First-principles data

N2 Na1 Ta1 (space group R-3m, rhombohedral) (at 10 GPa) was studied in HSE06@PBE, where its calculated bandgap energy equals 2.24 eV.
Within DFT-PBEsol, F1 H3 K4 (space group I4/mmm, tetragonal) (at 1.5 GPa) is found to have a mean atomic volume of 19.4 A^3/atom.
C1 N2 Zr3 (space group P-3m1, trigonal) (on the lattice of Ti3CN2) was studied in DFT-HSE06, where its average DOS within approximately ±0.2 eV of the Fermi level equals 0.214 states/eV per atom.
Within DFT (LDA), WC-type molybdenum phosphide (+1.5% biaxial strain in the (0001) plane) is found to have an average DOS within approximately ±0.2 eV of the Fermi level of 0.453 states/eV per atom and a mean Fermi velocity ⟨vF⟩ of 5.544 10⁵ m/s.
Ag1 Al1 Ge1 S4 (space group I-4, tetragonal) was studied in DFT (LDA) (remark: without LO-TO splitting), where its highest-frequency Γ mode without LO–TO splitting equals 446 cm^-1.
ordered HfAuIn0.25Ga0.75 (space group P-43m, cubic) (at 3 GPa) was studied in PET-OMAD-S (machine-learned potential), where its mean atomic volume equals 19.8 A^3/atom.
Pb3 S1 Se2 Sn1 Te1 (space group Pmm2, orthorhombic) was studied in DFT-PBEsol (remark: doubtful: the cell and its end members may not have kept one structure), where its mixing energy relative to Pb4SSe2Te and Sn4SSe2Te in the Pmm2 structure equals -3.051 meV atom⁻¹.
Within DFT-r2SCAN, La3CaAu (space group Pm-3m) is found to have a mean atomic volume of 41.8 A^3/atom.